Calculations on a sheet of CaC12 [P6/mmm] (2 layers) with SCAN+rVV10 yield an average DOS within approximately ±0.2 eV of the Fermi level of 0.183 states/eV per atom.
With DFT-PBEsol, we obtain for a (101)-oriented surface of Al1 Ru2 Sc3 [P4/mmm, #123] (9.2 Å film) an average DOS within approximately ±0.2 eV of the Fermi level of 0.772 states/eV per atom.
Calculations on a (100)-oriented surface of Au1 Y1 [Cmcm, #63] (11.1 Å film) with DFT-PBEsol yield an average DOS within approximately ±0.2 eV of the Fermi level of 0.749 states/eV per atom.
With optB88-vdW, we obtain for a (100)-oriented slab of N1 Sc3 Si1 (about 9 Å thick (on the ordered crystal's own axes), with In for the outermost Sc) an average DOS within approximately ±0.2 eV of the Fermi level of 0.538 states/eV per atom.
Calculations on a (100)-oriented surface of Mo1 V5 [C2/m, #12] (11.0 Å film) with DFT (r2SCAN) yield an average DOS within approximately ±0.2 eV of the Fermi level of 1.385 states/eV per atom.
Calculations on the (100) surface of YZn4Ga2 [Cmmm] (10.1 Å film) with DFT-PBEsol yield an average DOS within approximately ±0.2 eV of the Fermi level of 0.382 states/eV per atom.
Calculations on a (10-10)-oriented surface of Al3 Ru1 Sn2 Y3 [P-62m, #189] (6.2 Å film) with r²SCAN+SOC yield an average DOS within approximately ±0.2 eV of the Fermi level of 0.780 states/eV per atom.
With DFT (LDA), we obtain for a (001)-oriented surface of O4 Ru1 Ti1 [P21/c, #14] (9.7 Å film) an average DOS within approximately ±0.2 eV of the Fermi level of 0.456 states/eV per atom.